Simulation summary

α-quartz silicon(IV) oxide, substitutional phosphorus on the oxygen site (PO), charge 0, spin 1/2, about C1 symmetry by HSE06 → net spin on all the O atoms 0.16 electrons, net spin on all the P atoms 0.79 electrons, net spin on all the Si atoms 0.04 electrons
Si-O• near SiO₂/Si(111) (model 2), 0.7 Å into the amorphous SiO2 from interface 2, Fermi level at the VBM of Si, against H2 molecules by r2SCAN (remark: one site in one model; not checked against measurements) → formation energy from the H-passivated site (charge 0) 2.01 eV, formation energy from the H-passivated site (charge -1) 2.17 eV
AlH2(dmap) adsorbed on Al/Ni-terminated NiAl(110), dmap: 1-dimethylamino-2-propoxide by RPBE//rev-vdW-DF2 (remark: the same calculation in rev-vdW-DF2 missed its lab check on binding energies) → harmonic free energy of adsorption at 10 Pa (200 °C) 0.50 eV, harmonic free energy of adsorption at 10 Pa (300 °C) 0.79 eV, harmonic free energy of adsorption at 10 Pa (400 °C) 1.07 eV
amorphous Ga2O3, O atom (neighbours Ga at 1.83 Å (which has 4 O), Ga at 1.86 Å (4 O), Ga at 1.96 Å (6 O); 3.93 Å from the defect) at an O vacancy holding one H (charge -1; as H on metal; the missing O was bonded to 4 Ga; nearest metals Ga at 1.2 Å, Ga at 1.5 Å, Ga at 3.2 Å, Ga at 3.4 Å and Ga at 3.4 Å) by r2SCAN (remark: such values missed their lab check; a learned potential made the glass; metals trap two of the electrons, and in HSE06 such forms are almost never as stable as charge +1) → quadrupole coupling C_Q of ¹⁷O 3.80 MHz, field-gradient asymmetry η 0.59
N_O in amorphous In-Ga-Zn-O (In:Ga:Zn = 4:1:1), at an O site originally bonded to In at 2.07 Å, In at 2.10 Å, In at 2.23 Å by HSE06 (relaxed in HSE06) (remark: a learned potential made the glass; not checked against measurements, and a related check on crystals missed; one site in one model) → effective correlation energy U -0.52 eV
clean W(110), HfCl4 adsorbed on a full inhibitor layer of 1,2-ethanedithiol (bound by ethanedithiol → C2H4* + 2 S* + H2; 2.0 per nm²), 1.48 nm² cell, gas at 10 Pa by transition-state theory on r²SCAN+rVV10 (remark: not checked against measurements; the inhibitors move aside, over an unknown barrier; with estimated vibrations) → log10 of the equilibrium fractional coverage by the intact molecule, ignoring reactions (250 °C) -3.7
gas-phase ion-pair formation e⁻ + AlMe(OtBu) → Al(OtBu)⁺ + CH3⁻ + e⁻ by PBE0-D3(BJ)//ωB97X-D3(BJ) (remark: not checked against measurements) → thermochemical threshold energy at 0 K 9.94 eV
HCl + SiF(NHSiH₃)₃ reaction yielding SiFCl(NHSiH₃)₂ + SiH₃(NH₂) in water, undissociated molecules at 1 mol/L in pure water, no explicit solvent by LC-ωPBE-D3(BJ)/SMD//B3LYP-D4 (remark: checked against only a few measurements) → Gibbs energy of reaction at 25 °C -18.0 kJ/mol
charge-compensated Al-doped tetragonal Hf₀.₅Zr₀.₅O₂ (P42/nmc) with Al on 6.25% of cation sites and vacancies on 1.56% of O sites, clamped to the polar phase's (111) plane at -3% biaxial strain, in its own lowest orientation, one quasi-random Hf15Zr15Al2O63 cell by PBEsol (remark: the same calculation in r2SCAN+rVV10 missed its lab check; the tetragonal cell is distorted, and is tetragonal only on average) → energy relative to the antipolar Pbca film -48.6 meV per formula unit
LiB (P63/mmc), r2SCAN structure by HSE06 (remark: the lattice has imaginary phonons at 295 K in one or more functionals) → product ρλ of resistivity and mean free path (constant mean free path, along a) 61.0 ×10⁻¹⁶ Ω m², product ρλ of resistivity and mean free path (constant mean free path, along c) 7.60 ×10⁻¹⁶ Ω m², product ρλ of resistivity and mean free path (constant mean free path, from the conductivity's mean over directions) 18.3 ×10⁻¹⁶ Ω m²
magnesium monoxide (MgO), substitutional phosphorus on the oxygen site (PO), neutral, 1 unpaired electron, 1e20 defects/cm³ by PBEsol (partly with r²SCAN force constants) + T-matrix and Boltzmann transport (remark: the same calculation in r2SCAN missed its lab check; leaves out scattering by the defect's spin or reorientation; the change in the bonds probably reaches beyond the atoms calculated; sensitive to a small gap between the defect's levels) → lattice thermal conductivity at 300 K (with only the defect's mass change) 51.6 W/(m K), lattice thermal conductivity at 300 K (with only the defect's force-constant change) 31.8 W/(m K)
1H-MoS₂ monolayer, free-standing, with two side-by-side S vacancies in the upper S plane and one Pb atom by HSE06+rVV10 on r²SCAN+rVV10 geometries (remark: the same calculation in r2SCAN+rVV10 missed its lab check) → binding energy (at its deepest site, against the free atom, positive if bound) 3.74 eV, energy relative to the free atom (at the transition state for passing through) 2.57 eV, energy relative to an adatom on the pristine sheet (at its deepest site) -2.63 eV, energy relative to an adatom on the pristine sheet (at the transition state for passing through) 3.68 eV
Re at the bcc Mo Σ11 (332)[11̄0] symmetric tilt boundary, most stable site, one solute atom per 0.93 nm² by r2SCAN → shortest Re-Mo distance from the solute 2.53 Å, Bader charge of the Re solute -0.84 e, Voronoi volume of the Re solute 15.4 Å³
hydroxylated (0001) surface of wurtzite-type ZnO, bearing 5.6 bridging OH groups per square nanometre, reaction O-GaMe2* + H2O → O-GaMe(OH)* + CH4 (co-reactant's ligand exchange; following O-H* + GaMe3 → O-GaMe2* + CH4; the grafted Ga is bonded to one O and one OH of the surface), 1.08 nm² cell by RPBE//r²SCAN+rVV10 (remark: not checked against measurements; the polar slab has an unscreened field) → adsorption energy before reaction (negative if bound) -0.67 eV, reaction energy (from the separated reactants to the separated products) -1.23 eV, reaction energy (from the separated reactants to the separated products, at the best site found) -1.28 eV, reaction energy (from the separated reactants to the adsorbed products, before desorption) -0.97 eV, desorption energy of the gaseous product -0.27 eV
reaction Rh(CH2CHCHCH2)Cp(g) + 1/4 CH3CH2OH(g) → Rh(s) + CpH(g) + CH2CHCHCH2(g) + 1/4 CH2CO(g) by optB88-vdW//rev-vdW-DF2 (remark: this method missed its lab check, putting depositions too far uphill) → electronic reaction energy 0.31 eV, reaction free energy with each gas at 1 bar (200 °C) -0.65 eV, reaction free energy with each gas at 1 bar (300 °C) -0.84 eV, reaction free energy with each gas at 1 bar (400 °C) -1.02 eV
NaCl-type Al₀.₈₃Sc₀.₁₇N with Gd substituting 8.33% of the cations, stress-free, one quasi-random Al36Sc8Gd4N48 cell by r²SCAN+rVV10 → effective coordination number of N 5.5, mean bond length of N 2.087 Å
amorphous InGaZnO4 (cooled at 270 K/ps), Zn atom (bonded to 4 O at 1.96 to 2.10 Å), defect-free, quenched sample 8 by r²SCAN with semicore states (remark: such values missed their lab check; a learned potential made the glass) → quadrupole coupling C_Q of ⁶⁷Zn -23.9 MHz
elementary step HCHO* → CH₂* + O* on the Si-terminated (011) surface of PtSi (axes b < a < c) by rev-vdW-DF2 (remark: not checked against measurements; the surface itself rearranges) → reaction energy (each species adsorbed separately) 0.21 eV
bare TiSi₂(001) in the C54 phase, butylphosphonic acid adsorbed, 1.57 nm² cell by optB88-vdW//r²SCAN+rVV10 (remark: not checked against measurements; the slab has a lower form) → molecular adsorption energy (negative if bound) -2.42 eV
hafnon (hafnium(IV) silicate), hafnium–oxygen divacancy (VHf–VO), in its lowest form at each charge by DD-r²SCAN (remark: not checked against measurements) → relaxation volume (charge 0) 5.0 Å³, slope of the formation energy with tensile biaxial strain in the (001) plane (charge 0) -30 meV/%, slope of the formation energy with tensile strain under uniaxial stress along [100] (charge 0, minimum over orientations) -127 meV/%, slope of the formation energy with tensile strain under uniaxial stress along [100] (charge 0, maximum over orientations) 99 meV/%
the reaction HiPr-amd* → iPr-amd* + H* on Al/Co-terminated CoAl(110), HiPr-amd: N,N'-diisopropylacetamidine, iPr-amd: N,N'-diisopropylacetamidinate by rev-vdW-DF2 → N-H distance in the transition state (breaking bond) 1.35 Å, magnitude of the transition state's imaginary frequency (rigid slab) 1020 cm-1, net Bader charge on the adsorbate in the transition state -1.02 e, zero-point correction to the forward barrier -0.16 eV
adsorbed SiFI₂ on silicon-terminated MoSi₂(101̄1) (hexagonal polymorph) by RPBE//rev-vdW-DF2 (remark: the same calculation in rev-vdW-DF2 missed its lab check; an adsorbate has partly split) → formation energy (against HF(g), SiH4(g), HI(g) and H2(g)) -2.41 eV
(Sc_Al, V_N) defect pair at the 180° domain wall parallel to (101̄0) in hexagonal wurtzite AlN, the zigzag inversion boundary IDB*, charge +1, defect at (0.333, 0.667, 0) and (0.333, 0.667, -0.5) of the non-polar parent's cell, one defect per 93 Å² of wall by r²SCAN on r²SCAN+rVV10 geometries (remark: not checked against measurements; uncorrected for its images' field, which can attract the wall) → binding energy to the wall (positive if they attract) 0.240 eV, size of its energy difference between the two domains 0.217 eV
clean RuAl(110), Cl atom (bonded to Al and 2 Ru of the surface) of reacted HfCl4 (split into Cl3Hf (on Al and Ru) and Cl (on Al and Ru)), coverage 1.00 per nm² by r²SCAN+rVV10 (remark: other products may be lower) → bond length Cl-Al (to the surface) 2.40 Å, shortest bond length Cl-Ru (to the surface) 2.48 Å, longest bond length Cl-Ru (to the surface) 2.49 Å, height above the adsorbate-free surface's top heavy atom 1.9 Å